DFT results

At the r²SCAN level, BaTa2O6 (space group P4/mmm) shows a bulk over shear modulus of 2.19, a longitudinal sound speed of 6.65 km/s, a transverse sound speed of 3.54 km/s, a mean sound speed of 3.96 km/s, a Debye temperature of 487 K and a minimum lattice thermal conductivity of 1.3 W/(m K).
According to r2SCAN+U, Sr3Co2RhO9 (space group C2) has a bulk over shear modulus of 2.77, a longitudinal sound speed of 6.04 km/s, a transverse sound speed of 2.98 km/s, a mean sound speed of 3.35 km/s, a Debye temperature of 436 K and a minimum lattice thermal conductivity of 1.3 W/(m K).
At the r2SCAN+rVV10 level, SrCa2Te3 (space group Immm) shows a bulk over shear modulus of 1.55, a longitudinal sound speed of 4.04 km/s, a transverse sound speed of 2.38 km/s, a mean sound speed of 2.64 km/s, a Debye temperature of 243 K and a minimum lattice thermal conductivity of 0.47 W/(m K).
According to r2SCAN+U+rVV10, beta-Tl4CrI6 has a bulk over shear modulus of 1.77, a longitudinal sound speed of 2.16 km/s, a transverse sound speed of 1.22 km/s, a mean sound speed of 1.36 km/s, a Debye temperature of 122 K and a minimum lattice thermal conductivity of 0.23 W/(m K).